Simulation summary

| Formula | Space group | Theory | Result | experimental value |
|---|---|---|---|---|
| SrCaBi4O8 | Cm, monoclinic | HSE06+D3(BJ) | theoretical band gap Eg 3.70 eV | - |
| Ni5GaAs | P4/mmm, tetragonal | PBEsol | c33 272.6 GPa; c44 112.5 GPa; ν_VRH 0.309; vL (polycrystal) 5.921 km s⁻¹; shear sound speed (polycrystalline) 3.114 km s⁻¹; ΘD (elastic) 455.5 K | - |
| strontium orthovanadate (Sr3V2O8) | C2, monoclinic | r²SCANh | theoretical direct band gap 5.123 eV | Sr3V2O8 (rhombohedral, R-3m): optical gap 3.85 eV (fundamental absorption boundary, optical absorption) |
| Ni2Cu2Sn3 | Amm2, orthorhombic | HSE06 | electronic density of states near the Fermi level (within about 0.2 eV) 0.368 states/eV per atom; G_Hill 39.06 GPa; Young's modulus E in the Hill approximation 102.7 GPa; ν_VRH 0.315; vL (polycrystal) 4.146 km s⁻¹; shear sound speed (polycrystalline) 2.157 km s⁻¹ | - |